Crystal & Space group & System & Functional & Remark & ΔHf (EF = E_VBM + Eg/2) [eV] \\
\hline
SrMgGe & Pnma & Sr-on-Mg antisite (Sr_Mg), at the allowed chemical potentials that minimize its formation energy & r2SCAN with HSE06 band edges & - & 0.59 \\
La3CoWO6S3 & P6_3/m & Zr dopant on a La site (Zr_La), at the allowed chemical potentials that minimize its formation energy & r2SCAN with HSE06 band edges & further charges may be stable & 1.83 \\
CsBa2Ta3O10 & P4/mmm & O vacancy, site 2h at 0.5 0.5 0.1, in the growth that favours it most & r2SCAN with HSE06 band edges & further charges may be stable & -2.98 \\
Al2AsP & P-4m2 & As-on-P antisite (As_P), at the allowed chemical potentials that minimize its formation energy & r2SCAN with HSE06 band edges & - & 0.01 \\
tin(II) oxide carbodiimide & Pccn & S dopant on a N site (S_N), in equilibrium with the host's decomposition products & r2SCAN with HSE06 band edges & further charges may be stable & 2.47 \\
8H-SiC & P63mc & B on Si's site, site 2b at 1/3 2/3 0.75, in the growth that favours it most & r2SCAN with HSE06 band edges & further charges may be stable & 1.63 \\
GaAl3N4 & Pm & C dopant on a N site (C_N), lattice site 1a (0.39 0 1.0), growth environment most favourable for its incorporation & r2SCAN with HSE06 band edges & - & 2.68 \\
CaGa2P2 & P63/mmc & C on P's site, in the growth that favours it most & r2SCAN with HSE06 band edges & - & 0.94 \\
lanthanum disilicate & P1 & Al dopant on a Si site (Al_Si), lattice site 1a (0.58 0.44 0.36), growth environment most favourable for its incorporation & r2SCAN with HSE06 band edges & - & -0.26 \\
C6H6N4O3Pb & P-1 & S dopant on an O site (S_O), Wyckoff position 2i (0.19, 0.34, 0.51), chemical potentials set by the decomposition products & r2SCAN+rVV10 with HSE06 band edges & further charges may be stable & 1.57 \\
Cd2SeS & P-4m2 & Se-on-S antisite (Se_S), at the allowed chemical potentials that minimize its formation energy & r2SCAN+rVV10 with HSE06 band edges & - & 0.03 \\
chalcopyrite copper aluminum diselenide & I-42d & H in an interstitial position (H_i), at the allowed chemical potentials that minimize its formation energy & r2SCAN with HSE06 band edges & - & 1.80 \\